{"formula": "TaNbNi", "sg": "#70", "xc": "DFT-PBEsol", "lowest zone-center optical phonon frequency (negative if imaginary) [1/cm]": 47.90}